Computed values

According to r2SCAN, a nitrogen substitutional on selenium (site 3 of 3) in a sheet of In₈Te₂Se₃S₃ (1 of 6 replaced) (remark: doubtful) has an electron affinity (EA) of 5.04 eV.
At the LDA level, a (0001)-oriented intermetallic VMo₆ surface in R3̄m (18.8 Å thin film) shows a DOS within ~0.2 eV of EF of 0.636 states/eV per atom.
At the SOGGA level, a neutral Zn-on-Sc antisite in ScZnCrO4 in Imma (28-atom cell, from the pure elements) shows a ΔEf of 5.58 eV.
At the r2SCAN level, intermetallic La₂Ni₂Ga in C2/c shows a unit-cell parameter a of 9.506 Å, a b lattice parameter of 5.566 Å, a lattice parameter c of 8.007 Å, a density of 7.551 g cm⁻³, an avg. NN distance rNN of 2.694 Å and an interaxial angle β in the conventional cell of 105.1 degrees.
At the HSE06 level, a (001) thin film of intermetallic Co₃PtNi₂ (ca. 10 Å thick, outermost cobalt exchanged for copper) shows a calculated VBM–CBM gap of 0.00 eV.
According to r2SCAN, Au5Cu3 in Cmmm has a DOS within ~0.4 eV of EF of 0.275 states/eV per atom.
At the BLYP level, Si substituting for Ga (site 3 of 4) in InGa2P3 in P3m1 (1 in 12) (remark: doubtful: it includes the strain energy of another functional's geometry) shows a ΔE_sub of 1.32 eV.
According to r2SCAN, the (11-20) surface of CoNiCu2 in R3m (5.0 Å film) has a DOS within ~0.2 eV of EF of 0.678 states/eV per atom, a spin polarisation near the Fermi level of -42.36 % and a maximum site-projected spin moment of 2.103 μ_B.
At the r2SCAN level, a (100)-oriented surface of yttrium germanide YGe₃ in Cmcm (8.0 Å thin film) shows an avg. NN distance rNN of 2.574 Å, a z_max − z_min of the slab's atomic positions of 6.650 Å and a minimum interatomic distance of 2.417 Å.
When undoped LaTaN2O (phase not stated) is measured, the optical gap is 2.0 eV (powder, diffuse reflectance onset). At the HSE06 level, a neutral tantalum vacancy defect in LaTaN₂O in Pbcm (40 atoms/cell) shows a calculated width of the largest electronic gap close to EF of 0.755 eV, a calculated highest occupied to lowest unoccupied eigenvalue gap of 0.000 eV, a M_tot per cell of 5 μ_B and a maximum site-projected spin moment of 0.829 μ_B.
At the r2SCAN level, a (010)-oriented Sn₂BiSbTe₅ surface in Cm (6.2 Å thin film) shows a specific surface energy of 0.12 J m-2.
At the PBEsol level, a (110)-oriented surface of ruthenium zinc silicide Ru₃ZnSi₂ in P4/mmm (8.2 Å thin film) shows a workfunction of 4.85 eV.